Crystal, Functional, Result
(11-21) ruthenium grain boundary with carbon atoms occupying interstices 1 and 2, PET-MAD (a learned potential), GB segregation energy E_seg per defect -0.11 eV; grain boundary formation energy 0.512 J m-2; excess volume ΔV/A 0.545 Å
a Σ7 twist (0001) grain boundary in Ru with S in hole 1, PET-MAD (a learned potential), GB segregation energy E_seg per defect 0.0966 eV; grain boundary formation energy 1.13 J m-2; excess volume ΔV/A 0.348 Å
"a Σ9(114) grain boundary in Co, second form, with F in hole 1 and F in hole 3", r2SCAN, GB segregation energy E_seg per defect -2.05 eV; grain boundary formation energy -1.34 J m-2; excess volume ΔV/A 0.984 Å
Mo Σ17(530) GB with a loose-site vacancy and a tight-site S substitution, PET-MAD (a learned potential), GB segregation energy E_seg per defect -2.33 eV; excess volume ΔV/A 0.541 Å
"C-doped Cu Σ3(111) GB (GB model 2, interstitial site 1, 6× supercell)", PET-MAD (a learned potential), GB segregation energy E_seg per defect -0.0999 eV; grain boundary formation energy 0.0517 J m-2; excess volume ΔV/A 0.177 Å
O-decorated (10-11) grain boundary of Ru (interstitial site no. 3), PET-MAD (a learned potential), GB segregation energy E_seg per defect -0.449 eV; grain boundary formation energy -0.147 J m-2; excess volume ΔV/A 0.558 Å
Σ5(310) grain boundary in Mo with C in hole 1 and C in hole 2 and C for its roomy atom, PET-MAD (a learned potential), GB segregation energy E_seg per defect -1.45 eV; excess volume ΔV/A 1.06 Å
N-doped Mo Σ3(112) grain boundary (interstitial site 1), "LDA (VASP, on a learned potential's structure)", GB segregation energy E_seg per defect -1.69 eV; grain boundary formation energy -1.66 J m-2
Σ13(510) W grain boundary with Cl at interstitial site 1, PET-MAD (a learned potential), GB segregation energy E_seg per defect -2.89 eV; grain boundary formation energy 0.413 J m-2; excess volume ΔV/A 0.687 Å
Cu Σ3(111) GB + O_i (interstitial site 2) + V_Cu (loose site) in a 2× cell, PET-MAD (a learned potential), GB segregation energy E_seg per defect -0.661 eV; grain boundary formation energy -0.167 J m-2; excess volume ΔV/A 1.65 Å
Σ7 (111) Cu twist grain boundary with V_Cu at the roomy site, r2SCAN, GB segregation energy E_seg per defect -0.514 eV; grain boundary formation energy 0.682 J m-2; excess volume ΔV/A 0.298 Å; specific GB resistivity γ 0.1634 fΩ m²
Σ = 5 (310) boundary in rhodium containing boron in interstitial void 1, PET-MAD (a learned potential), GB segregation energy E_seg per defect -1.10 eV; grain boundary formation energy 0.583 J m-2; excess volume ΔV/A 0.495 Å